DFT results

r2SCAN predicts that the 14 non-hydroxyl O atoms (those within 4 Å of the defect) at interstitial H (charge -1; as a hydroxyl; nearest metals In at 2.5 Å, In at 2.7 Å, Zn at 2.8 Å, Zn at 2.8 Å and In at 2.9 Å) in amorphous mixed oxide of indium, gallium and zinc in the atomic proportions 2:1:1 (remark: not checked against measurements; a learned potential made the glass; the structure isn't a minimum in HSE06; metals trap two of the electrons, and in HSE06 such forms are almost never as stable as charge +1; includes a lasting rearrangement of the glass; without the cell's charged background, about 0.2 eV higher per unit of positive charge) has a mean O 1s binding energy shift in the initial-state approximation, relative to the same atoms without the defect of 0.19 eV.
r2SCAN predicts that the 12 O atoms (those within 4 Å of the defect) at an O vacancy holding one H (charge -1; as H on metal; the missing O was bonded to 3 In and 1 Zn; nearest metals Zn at 1.6 Å, In at 2.0 Å, In at 2.3 Å, In at 2.5 Å and Ga at 3.6 Å) in InGaZnO₄ in the amorphous state (remark: not checked against measurements; a learned potential made the glass; metals trap two of the electrons, and in HSE06 such forms are almost never as stable as charge +1; without the cell's charged background, about 0.2 eV higher per unit of positive charge) has a mean O 1s binding energy shift in the initial-state approximation, relative to the same atoms without the defect of -0.10 eV.
r2SCAN predicts that the 13 O atoms (those within 4 Å of the defect) at an O vacancy holding one H (charge +1; as H on metal; the missing O was bonded to 2 In and 2 Zn; nearest metals In at 2.1 Å, Zn at 2.2 Å, In at 2.5 Å, Zn at 2.7 Å and Zn at 2.7 Å) in amorphous ternary oxide containing indium and zinc in a mole ratio of 1 to 3 (remark: not checked against measurements; a learned potential made the glass; without the cell's charged background, about 0.2 eV higher per unit of positive charge) has a mean O 1s binding energy shift in the initial-state approximation, relative to the same atoms without the defect of 0.10 eV.
r2SCAN gives the 18 O atoms (those within 4 Å of the defect) at an O vacancy holding one H (charge -1; as H on metal; the missing O was bonded to 1 In, 1 Ga and 1 Zn; nearest metals Zn at 1.8 Å, In at 1.8 Å, In at 2.8 Å, In at 2.9 Å and Ga at 3.1 Å) in amorphous mixed oxide of indium, gallium and zinc in the atomic proportions 4:2:3 (remark: not checked against measurements; a learned potential made the glass; metals trap two of the electrons, and in HSE06 such forms are almost never as stable as charge +1; without the cell's charged background, about 0.2 eV higher per unit of positive charge) a mean O 1s binding energy shift in the initial-state approximation, relative to the same atoms without the defect of -0.15 eV.
r2SCAN gives the 17 non-hydroxyl O atoms (those within 4 Å of the defect) at an O vacancy holding two H (charge +2; as one H on metal and a hydroxyl; the missing O was bonded to 4 In; nearest metals In at 1.9 Å, In at 2.2 Å, In at 2.3 Å, In at 2.5 Å and In at 3.7 Å) in In₂O₃ in the amorphous state (remark: not checked against measurements; a learned potential made the glass; without the cell's charged background, about 0.2 eV higher per unit of positive charge) a mean O 1s binding energy shift in the initial-state approximation, relative to the same atoms without the defect of 0.16 eV.
PBEsol on HSE06 geometries gives the model's 68 O atoms bonded to two Si in the amorphous SiO2 in a stack of nitrided SiO2 on Si0.75Ge0.25(110) strained to Si (remark: atoms' shifts narrowly missed their lab check; one small model of the interface) a mean initial-state O 1s binding energy shift relative to the average in the amorphous SiO₂ interior of 0.01 eV, a minimum O 1s binding-energy shift in the initial-state approximation, referenced to the mean line inside the amorphous SiO₂ layer of -0.35 eV and a highest initial-state contribution to the oxygen 1s binding-energy shift relative to the mean line inside the a-SiO₂ of 0.46 eV.
r2SCAN predicts that the 12 non-hydroxyl O atoms (those within 4 Å of the defect) at interstitial H (charge -1; as a hydroxyl; nearest metals Zn at 2.3 Å, In at 2.6 Å, In at 2.8 Å, Zn at 2.9 Å and In at 2.9 Å) in amorphous In-Ga-Zn oxide (In:Ga:Zn = 5:1:6) (remark: not checked against measurements; a learned potential made the glass; it may ionize in a larger cell; metals trap two of the electrons, and in HSE06 such forms are almost never as stable as charge +1; without the cell's charged background, about 0.2 eV higher per unit of positive charge) has a mean O 1s binding energy shift in the initial-state approximation, relative to the same atoms without the defect of -0.07 eV.
PBEsol on HSE06 geometries predicts that the model's 3 O atoms bonded to two Si and one Hf in the amorphous SiO2 in a stack of amorphous HfO2 on amorphous SiO2 (model 2) (remark: atoms' shifts narrowly missed their lab check; one small model of the interface; includes this model's interface dipole) has a mean initial-state O 1s binding energy shift relative to the average in the amorphous HfO₂ interior of 1.00 eV, a minimum O 1s binding-energy shift in the initial-state approximation, referenced to the mean line inside the amorphous HfO₂ layer of 0.62 eV and a highest initial-state contribution to the oxygen 1s binding-energy shift relative to the mean line inside the a-HfO₂ of 1.23 eV.
r2SCAN predicts that the 12 O atoms (those within 4 Å of the defect) at an O vacancy (charge +2; the missing O was bonded to 1 In and 3 Zn; nearest metals In at 1.6 Å, Zn at 2.5 Å, Zn at 2.5 Å, Zn at 2.7 Å and Ga at 3.0 Å) in amorphous mixed oxide of indium, gallium and zinc in the atomic proportions 1:1:4 (remark: not checked against measurements; a learned potential made the glass; without the cell's charged background, about 0.2 eV higher per unit of positive charge) has a mean O 1s binding energy shift in the initial-state approximation, relative to the same atoms without the defect of 0.18 eV.
r2SCAN gives the 10 non-hydroxyl O atoms (those within 4 Å of the defect) at interstitial H (charge -1; as a hydroxyl; nearest metals Ga at 2.3 Å, Zn at 2.4 Å, Zn at 2.5 Å, Zn at 2.6 Å and Zn at 2.6 Å) in amorphous mixed oxide of indium, gallium and zinc in the atomic proportions 1:3:6 (remark: not checked against measurements; a learned potential made the glass; metals trap two of the electrons, and in HSE06 such forms are almost never as stable as charge +1; includes a lasting rearrangement of the glass; without the cell's charged background, about 0.2 eV higher per unit of positive charge) a mean O 1s binding energy shift in the initial-state approximation, relative to the same atoms without the defect of -0.19 eV.
r2SCAN predicts that the 11 O atoms (those within 4 Å of the defect) at an O vacancy (charge 0; the missing O was bonded to 2 Ga and 2 Zn; nearest metals Zn at 1.7 Å, Ga at 1.8 Å, Ga at 1.8 Å, Zn at 2.6 Å and Zn at 3.1 Å) in amorphous ternary oxide containing gallium and zinc in a mole ratio of 1 to 1 (remark: not checked against measurements; a learned potential made the glass) has a mean O 1s binding energy shift in the initial-state approximation, relative to the same atoms without the defect of 0.04 eV.
PBEsol on HSE06 geometries predicts that the model's 62 O atoms bonded to two Ge in the amorphous GeO2 in a stack of Ge(001)–GeO₂ interface (remark: atoms' shifts narrowly missed their lab check; one small model of the interface) has a mean initial-state O 1s binding energy shift relative to the average in the amorphous GeO₂ interior of -0.01 eV, a minimum O 1s binding-energy shift in the initial-state approximation, referenced to the mean line inside the amorphous GeO₂ layer of -0.34 eV and a highest initial-state contribution to the oxygen 1s binding-energy shift relative to the mean line inside the a-GeO₂ of 0.33 eV.
r2SCAN predicts that the 10 non-hydroxyl O atoms (those within 4 Å of the defect) at interstitial H (charge -1; as a hydroxyl; nearest metals Zn at 2.5 Å, Ga at 2.9 Å, In at 2.9 Å, Ga at 2.9 Å and In at 3.0 Å) in amorphous mixed oxide of indium, gallium and zinc in the atomic proportions 3:1:2 (remark: not checked against measurements; a learned potential made the glass; it may ionize in a larger cell; metals trap two of the electrons, and in HSE06 such forms are almost never as stable as charge +1; without the cell's charged background, about 0.2 eV higher per unit of positive charge) has a mean O 1s binding energy shift in the initial-state approximation, relative to the same atoms without the defect of 0.24 eV.
PBEsol on HSE06 geometries predicts that the model's 51 O atoms bonded to three Al in the amorphous Al2O3 in a stack of amorphous ZrO₂ film on amorphous Al₂O₃ (remark: atoms' shifts narrowly missed their lab check; one small model of the interface; includes this model's interface dipole) has a mean initial-state O 1s binding energy shift relative to the average in the amorphous ZrO₂ interior of -0.21 eV, a minimum O 1s binding-energy shift in the initial-state approximation, referenced to the mean line inside the amorphous ZrO₂ layer of -1.04 eV and a highest initial-state contribution to the oxygen 1s binding-energy shift relative to the mean line inside the a-ZrO₂ of 0.52 eV.
r2SCAN predicts that the 13 non-hydroxyl O atoms (those within 4 Å of the defect) at interstitial H (charge -1; as a hydroxyl; nearest metals Zn at 2.5 Å, Ga at 2.5 Å, Zn at 2.5 Å, In at 2.6 Å and In at 2.8 Å) in amorphous In-Ga-Zn oxide (In:Ga:Zn = 3:1:1) (remark: not checked against measurements; a learned potential made the glass; it may ionize in a larger cell; metals trap two of the electrons, and in HSE06 such forms are almost never as stable as charge +1; includes a lasting rearrangement of the glass; without the cell's charged background, about 0.2 eV higher per unit of positive charge) has a mean O 1s binding energy shift in the initial-state approximation, relative to the same atoms without the defect of 0.04 eV.
r2SCAN gives the 12 O atoms (those within 4 Å of the defect) at an O vacancy (charge +2; the missing O was bonded to 4 Ga; nearest metals Ga at 2.2 Å, Ga at 2.2 Å, Ga at 2.5 Å, Ga at 2.7 Å and Ga at 3.5 Å) in amorphous ternary oxide containing indium and gallium in a mole ratio of 1 to 5 (remark: not checked against measurements; a learned potential made the glass; without the cell's charged background, about 0.2 eV higher per unit of positive charge) a mean O 1s binding energy shift in the initial-state approximation, relative to the same atoms without the defect of 0.17 eV.
r2SCAN gives the 13 O atoms (those within 4 Å of the defect) at interstitial H (charge -1; as H on metal; nearest metals Ga at 1.8 Å, In at 1.9 Å, In at 2.7 Å, Ga at 2.9 Å and Ga at 3.4 Å) in amorphous ternary oxide containing indium and gallium in a mole ratio of 1 to 2 (remark: not checked against measurements; a learned potential made the glass; usually not the lowest form at this charge; without the cell's charged background, about 0.2 eV higher per unit of positive charge) a mean O 1s binding energy shift in the initial-state approximation, relative to the same atoms without the defect of -0.11 eV.
r2SCAN predicts that the 11 O atoms (those within 4 Å of the defect) at an O vacancy (charge 0; the missing O was bonded to 1 Ga and 2 Zn; nearest metals Ga at 1.6 Å, Zn at 1.7 Å, Zn at 2.4 Å, Zn at 2.8 Å and Zn at 2.8 Å) in amorphous Ga-Zn oxide (Ga:Zn = 1:5) (remark: not checked against measurements; a learned potential made the glass) has a mean O 1s binding energy shift in the initial-state approximation, relative to the same atoms without the defect of 0.05 eV.
r2SCAN predicts that the 20 O atoms (those within 4 Å of the defect) at an O vacancy holding one H (charge +1; as H on metal; the missing O was bonded to 4 In; nearest metals In at 2.2 Å, In at 2.3 Å, In at 2.5 Å, In at 2.7 Å and Zn at 2.9 Å) in amorphous In-Zn oxide (In:Zn = 5:1) (remark: not checked against measurements; a learned potential made the glass; without the cell's charged background, about 0.2 eV higher per unit of positive charge) has a mean O 1s binding energy shift in the initial-state approximation, relative to the same atoms without the defect of 0.05 eV.
PBEsol on HSE06 geometries predicts that the model's 6 O atoms bonded to one Hf and one Si in the amorphous SiO2 on the channel's lower face in a stack of HfO2/SiO2 on Si(001) (model 2) (remark: atoms' shifts narrowly missed their lab check; one small model of the interface; includes this model's interface dipole) has an initial-state ⟨ΔBE⟩ of O 1s vs. the interior average of the amorphous SiO₂ on top of the channel of -1.11 eV, a min. initial-state O 1s CLS w.r.t. the average BE within a-SiO₂ on the upper channel face of -1.28 eV and an upper end of the range of initial-state oxygen 1s XPS shifts from the mean peak position inside the amorphous SiO₂ covering the channel's top face of -0.94 eV.
r2SCAN predicts that the 12 O atoms (those within 4 Å of the defect) at an O vacancy (charge +2; the missing O was bonded to 2 In and 2 Ga; nearest metals In at 2.2 Å, Ga at 2.2 Å, Ga at 2.3 Å, In at 2.4 Å and In at 3.0 Å) in amorphous mixed oxide of indium, gallium and zinc in the atomic proportions 3:2:1 (remark: not checked against measurements; a learned potential made the glass; includes a lasting rearrangement of the glass; without the cell's charged background, about 0.2 eV higher per unit of positive charge) has a mean O 1s binding energy shift in the initial-state approximation, relative to the same atoms without the defect of 0.05 eV.
r2SCAN gives the 14 O atoms (those within 4 Å of the defect) at an O vacancy (charge 0; the missing O was bonded to 2 Ga; nearest metals Ga at 1.3 Å, Ga at 1.6 Å, Ga at 3.0 Å, Ga at 3.5 Å and Ga at 3.7 Å) in amorphous Ga2O3 (remark: not checked against measurements; a learned potential made the glass; includes a lasting rearrangement of the glass) a mean O 1s binding energy shift in the initial-state approximation, relative to the same atoms without the defect of -0.14 eV.
r2SCAN predicts that the 13 O atoms (those within 4 Å of the defect) at interstitial H (charge -1; as H on metal; nearest metals In at 1.7 Å, Zn at 1.9 Å, Ga at 2.3 Å, Ga at 2.9 Å and In at 3.3 Å) in amorphous In-Ga-Zn oxide (In:Ga:Zn = 1:3:2) (remark: not checked against measurements; a learned potential made the glass; usually not the lowest form at this charge; without the cell's charged background, about 0.2 eV higher per unit of positive charge) has a mean O 1s binding energy shift in the initial-state approximation, relative to the same atoms without the defect of -0.14 eV.
PBEsol on HSE06 geometries gives the model's 68 O atoms bonded to two Si in the amorphous SiO2 in a stack of SiO2 on Si0.5Ge0.5(001) strained to Si (remark: atoms' shifts narrowly missed their lab check; one small model of the interface; the alloy is an ordered stand-in) a mean initial-state O 1s binding energy shift relative to the average in the amorphous SiO₂ interior of 0.04 eV, a minimum O 1s binding-energy shift in the initial-state approximation, referenced to the mean line inside the amorphous SiO₂ layer of -0.26 eV and a highest initial-state contribution to the oxygen 1s binding-energy shift relative to the mean line inside the a-SiO₂ of 0.36 eV.